Calculated properties

monoclinic GeO4Pt [C2/m, monoclinic] was studied in r2SCAN+rVV10, where its in-plane me* equals 0.53 m_e, its electron DOS effective mass equals 0.87 m_e, its 300 K effective density of conduction-band states NC equals 2e+19 cm^-3, its energy distance from the lowest conduction band to the next equals 1.15 eV, its mh equals 2.1 m_e and its intralayer hole effective mass equals 1.9 m_e.
Within r2SCAN+rVV10, C8H7CuO2S [Pc] is found to have an in-plane me* of 0.78 m_e, an electron DOS effective mass of 1.5 m_e, a 300 K effective density of conduction-band states NC of 4.7e+19 cm^-3, an energy distance from the lowest conduction band to the next of 0.31 eV, a mh of 0.90 m_e and an intralayer hole effective mass of 0.60 m_e.
Within r2SCAN+rVV10, triclinic Br4HPu [P-1, triclinic] is found to have an in-plane me* of 6.6 m_e, an electron DOS effective mass of 7.0 m_e, a 300 K effective density of conduction-band states NC of 4.6e+20 cm^-3, a spacing of the two lowest conduction bands in the spin channel of the CBM of 0.01 eV, an energy offset to the CBM of the other spin channel of 1.69 eV and a mdh* of 17 m_e.
C28H24Co2N6O12 [P-1] was studied in r2SCAN+rVV10, where its in-plane me* equals 2.5 m_e, its electron DOS effective mass equals 4.7 m_e, its 300 K effective density of conduction-band states NC equals 2.5e+20 cm^-3, its spacing of the two lowest conduction bands in the spin channel of the CBM equals 0.14 eV, its mh equals 31 m_e and its intralayer hole effective mass equals 21 m_e.
monoclinic Cl6PaSc [C2/m, monoclinic] was studied in r2SCAN+rVV10, where its in-plane me* equals 0.57 m_e, its electron DOS effective mass equals 4.4 m_e, its 300 K effective density of conduction-band states NC equals 2.3e+20 cm^-3, its spacing of the two lowest conduction bands in the spin channel of the CBM equals 0.06 eV, its mh equals 1.2 m_e and its intralayer hole effective mass equals 0.81 m_e.
Within r2SCAN+rVV10, monoclinic GeMnS3 [P21/c, monoclinic] is found to have an in-plane me* of 2.7 m_e, an electron DOS effective mass of 5.9 m_e, a 300 K effective density of conduction-band states NC of 3.6e+20 cm^-3, a spacing of the two lowest conduction bands in the spin channel of the CBM of 0.00 eV, a mh of 2.3 m_e and an intralayer hole effective mass of 1.5 m_e.
RhSbBr6 [C2] was studied in r2SCAN+rVV10, where its in-plane me* equals 2.6 m_e, its electron DOS effective mass equals 2.2 m_e, its 300 K effective density of conduction-band states NC equals 8.4e+19 cm^-3, its energy distance from the lowest conduction band to the next equals 0.21 eV, its mh equals 1.9 m_e and its intralayer hole effective mass equals 1.9 m_e.
monoclinic Sn2O(C4O4)·H2O [C2/m, monoclinic] was studied in r2SCAN+rVV10, where its in-plane me* equals 3.3 m_e, its electron DOS effective mass equals 7.6 m_e, its 300 K effective density of conduction-band states NC equals 5.3e+20 cm^-3, its energy distance from the lowest conduction band to the next equals 0.00 eV, its mh equals 0.83 m_e and its intralayer hole effective mass equals 0.72 m_e.
Within r2SCAN+rVV10, AgAlP2Se6 [C2] is found to have an in-plane me* of 0.21 m_e, an electron DOS effective mass of 0.29 m_e, a 300 K effective density of conduction-band states NC of 3.9e+18 cm^-3, an energy distance from the lowest conduction band to the next of 0.70 eV, a mh of 0.67 m_e and an intralayer hole effective mass of 0.59 m_e.
CaSeO4·2H2O [C2/c] was studied in r2SCAN+rVV10, where its in-plane me* equals 0.62 m_e, its electron DOS effective mass equals 0.62 m_e, its 300 K effective density of conduction-band states NC equals 1.2e+19 cm^-3, its energy distance from the lowest conduction band to the next equals 1.17 eV, its mh equals 7.9 m_e and its intralayer hole effective mass equals 5.5 m_e.
orthorhombic CuGeO3 [Pmma] was studied in r2SCAN meta-GGA, where its in-plane me* equals 2.7 m_e, its electron DOS effective mass equals 12 m_e, its 300 K effective density of conduction-band states NC equals 1e+21 cm^-3, its spacing of the two lowest conduction bands in the spin channel of the CBM equals 0.00 eV, its mh equals 4.5 m_e and its intralayer hole effective mass equals 4.0 m_e.
LiSc2I6 [P-1] was studied in r2SCAN+rVV10, where its in-plane me* equals 1.5 m_e, its electron DOS effective mass equals 2.4 m_e, its 300 K effective density of conduction-band states NC equals 9.1e+19 cm^-3, its spacing of the two lowest conduction bands in the spin channel of the CBM equals 0.04 eV, its mh equals 13 m_e and its intralayer hole effective mass equals 9.6 m_e.
Within r2SCAN+U+rVV10, triclinic F6InSnV [P1, triclinic] is found to have an in-plane me* of 16 m_e, an electron DOS effective mass of 15 m_e, a 300 K effective density of conduction-band states NC of 1.4e+21 cm^-3, a spacing of the two lowest conduction bands in the spin channel of the CBM of 1.05 eV, an energy offset to the CBM of the other spin channel of 1.22 eV and a mh of 4.3 m_e.
orthorhombic Cl2DyS2Tb [Pmm2, orthorhombic] was studied in r2SCAN+rVV10, where its in-plane me* equals 0.77 m_e, its electron DOS effective mass equals 0.92 m_e, its 300 K effective density of conduction-band states NC equals 2.2e+19 cm^-3, its energy distance from the lowest conduction band to the next equals 0.21 eV, its mh equals 0.51 m_e and its intralayer hole effective mass equals 0.34 m_e.
monoclinic I4LiTi [P2/m, monoclinic] was studied in r2SCAN+U+rVV10, where its in-plane me* equals 6.9 m_e, its electron DOS effective mass equals 6.0 m_e, its 300 K effective density of conduction-band states NC equals 3.7e+20 cm^-3, its spacing of the two lowest conduction bands in the spin channel of the CBM equals 0.00 eV, its energy offset to the CBM of the other spin channel equals 0.64 eV and its mh equals 2.3 m_e.
Within r2SCAN+rVV10, FeCH3PO3·H2O [P21] is found to have an in-plane me* of 28 m_e, an electron DOS effective mass of 28 m_e, a 300 K effective density of conduction-band states NC of 3.7e+21 cm^-3, a spacing of the two lowest conduction bands in the spin channel of the CBM of 0.02 eV, a mdh* of 33 m_e and an effective density of states in the valence band at 300 K of 4.8e+21 cm^-3.
orthorhombic BiFI2 [Immm, orthorhombic] was studied in r2SCAN+rVV10, where its in-plane me* equals 0.37 m_e, its electron DOS effective mass equals 1.7 m_e, its 300 K effective density of conduction-band states NC equals 5.8e+19 cm^-3, its energy distance from the lowest conduction band to the next equals 0.40 eV, its mh equals 1.2 m_e and its intralayer hole effective mass equals 0.91 m_e.
monoclinic Bi2O4Zn [C2/m, monoclinic] was studied in r2SCAN+rVV10, where its in-plane me* equals 0.42 m_e, its electron DOS effective mass equals 0.90 m_e, its 300 K effective density of conduction-band states NC equals 2.1e+19 cm^-3, its energy distance from the lowest conduction band to the next equals 0.14 eV, its mh equals 1.4 m_e and its intralayer hole effective mass equals 1.0 m_e.
C15H10CsNO4 [P21] was studied in r2SCAN+rVV10, where its in-plane me* equals 14 m_e, its electron DOS effective mass equals 12 m_e, its 300 K effective density of conduction-band states NC equals 9.8e+20 cm^-3, its energy distance from the lowest conduction band to the next equals 0.00 eV, its mh equals 5.7 m_e and its intralayer hole effective mass equals 4.1 m_e.
monoclinic BaBr6Hf [C2/m, monoclinic] was studied in r2SCAN+rVV10, where its in-plane me* equals 1.3 m_e, its electron DOS effective mass equals 1.3 m_e, its 300 K effective density of conduction-band states NC equals 3.6e+19 cm^-3, its energy distance from the lowest conduction band to the next equals 0.19 eV, its mh equals 2.1 m_e and its intralayer hole effective mass equals 5.6 m_e.
Within r2SCAN+U+rVV10, Mn2F7 [C2/c] is found to have an in-plane me* of 0.62 m_e, an electron DOS effective mass of 7.3 m_e, a 300 K effective density of conduction-band states NC of 4.9e+20 cm^-3, a spacing of the two lowest conduction bands in the spin channel of the CBM of 0.48 eV, a mh of 1.2 m_e and an intralayer hole effective mass of 0.78 m_e.
monoclinic C5H5CoN7O2 [P21/c, monoclinic] was studied in r2SCAN+rVV10, where its in-plane me* equals 6.0 m_e, its electron DOS effective mass equals 6.5 m_e, its 300 K effective density of conduction-band states NC equals 4.1e+20 cm^-3, its spacing of the two lowest conduction bands in the spin channel of the CBM equals 0.00 eV, its energy offset to the CBM of the other spin channel equals 0.42 eV and its mh equals 22 m_e.
Within r2SCAN+rVV10, triclinic AgCl4Re [P-1, triclinic] is found to have an in-plane me* of 4.1 m_e, an electron DOS effective mass of 6.2 m_e, a 300 K effective density of conduction-band states NC of 3.8e+20 cm^-3, a spacing of the two lowest conduction bands in the spin channel of the CBM of 0.95 eV, a mh of 3.1 m_e and an intralayer hole effective mass of 2.7 m_e.
Within r2SCAN+U+rVV10, monoclinic titanium(III) chloride [C2/c, monoclinic] is found to have an in-plane me* of 17 m_e, an electron DOS effective mass of 10 m_e, a 300 K effective density of conduction-band states NC of 8e+20 cm^-3, a spacing of the two lowest conduction bands in the spin channel of the CBM of 0.00 eV, a mh of 11 m_e and an intralayer hole effective mass of 10 m_e.
monoclinic Cl6Mn2Ni [C2/m, monoclinic] was studied in r2SCAN+U+rVV10, where its in-plane me* equals 4.9 m_e, its electron DOS effective mass equals 13 m_e, its 300 K effective density of conduction-band states NC equals 1.2e+21 cm^-3, its spacing of the two lowest conduction bands in the spin channel of the CBM equals 0.00 eV, its mh equals 4.0 m_e and its intralayer hole effective mass equals 2.9 m_e.
triclinic In2S2SeSi [P-1, triclinic] was studied in r2SCAN+rVV10, where its in-plane me* equals 0.41 m_e, its electron DOS effective mass equals 1.2 m_e, its 300 K effective density of conduction-band states NC equals 3.2e+19 cm^-3, its energy distance from the lowest conduction band to the next equals 0.52 eV, its mh equals 0.86 m_e and its intralayer hole effective mass equals 0.88 m_e.
RuOCl2 [Immm] was studied in r2SCAN+rVV10, where its in-plane me* equals 0.32 m_e, its electron DOS effective mass equals 6.5 m_e, its 300 K effective density of conduction-band states NC equals 4.2e+20 cm^-3, its spacing of the two lowest conduction bands in the spin channel of the CBM equals 0.00 eV, its mh equals 0.56 m_e and its intralayer hole effective mass equals 0.38 m_e.
Within r2SCAN+rVV10, Ce2OSBr2 [Pmc21] is found to have an in-plane me* of 2.0 m_e, an electron DOS effective mass of 2.8 m_e, a 300 K effective density of conduction-band states NC of 1.2e+20 cm^-3, a spacing of the two lowest conduction bands in the spin channel of the CBM of 0.10 eV, a mdh* of 35 m_e and an effective density of states in the valence band at 300 K of 5.3e+21 cm^-3.
Within r2SCAN+rVV10, orthorhombic ClH2KS [Pmma, orthorhombic] is found to have an in-plane me* of 0.50 m_e, an electron DOS effective mass of 0.48 m_e, a 300 K effective density of conduction-band states NC of 8.4e+18 cm^-3, an energy distance from the lowest conduction band to the next of 1.08 eV, a mh of 2.5 m_e and an intralayer hole effective mass of 1.9 m_e.
Within r2SCAN+rVV10, triclinic magnesium thioindate [P-1, triclinic] is found to have an in-plane me* of 0.23 m_e, an electron DOS effective mass of 0.23 m_e, a 300 K effective density of conduction-band states NC of 2.7e+18 cm^-3, an energy distance from the lowest conduction band to the next of 0.67 eV, a mh of 1.9 m_e and an intralayer hole effective mass of 1.3 m_e.
monoclinic Br4GaLa [C2/m, monoclinic] was studied in r2SCAN+rVV10, where its in-plane me* equals 3.7 m_e, its electron DOS effective mass equals 3.1 m_e, its 300 K effective density of conduction-band states NC equals 1.4e+20 cm^-3, its energy distance from the lowest conduction band to the next equals 0.19 eV, its mh equals 1.6 m_e and its intralayer hole effective mass equals 1.1 m_e.
monoclinic Br4CeK [C2/m, monoclinic] was studied in r2SCAN+rVV10, where its in-plane me* equals 15 m_e, its electron DOS effective mass equals 15 m_e, its 300 K effective density of conduction-band states NC equals 1.4e+21 cm^-3, its spacing of the two lowest conduction bands in the spin channel of the CBM equals 0.05 eV, its energy offset to the CBM of the other spin channel equals 0.83 eV and its mdh* equals 24 m_e.